Calculated properties

Crystal	System	Method	Remark	Electron affinity [eV]
H2CdO2	2D sheet	HSE06@PBE	-	1.8
VSeTe	2D sheet	DFT-PBEsol	-	5.2
ordered Sn0.5Ge0.5Bi2S4	2D sheet	PW91	-	5.3
PtSnS4	sheet	AM05	-	4.8
ZrPtS2Se2	2D sheet	HSE06@PBE	doubtful	4.8
CdPb3O4	2D sheet	HSE06@PBE	doubtful	2.1
hafnium oxide	2D sheet, strained -1.2% along both in-plane axes	DFT-PBEsol	-	3.3
ZrSSe	2D sheet	BLYP	doubtful	4.9
Zr2S3Se	sheet, on the lattice of Sn2S3Se	DFT-PBE	-	5.4
TiSSe	sheet	DFT-PBEsol	-	5.8
BiSbTe3	sheet	HSE06@PBE	doubtful	3.6
GeSb2S4	sheet, +1.2% uniaxial strain in its plane, at right angles to a shortest lattice vector	r2SCAN+rVV10	doubtful	5.0
In2SbAsSe3Te3	sheet	DFT-PBEsol	-	5.0
MnBi2S4	2D sheet	DFT-HSE06	-	4.4
PtSSe	sheet	DFT-HSE06	doubtful	4.0
cobalt chloride	2D sheet	DFT-r2SCAN	-	5.4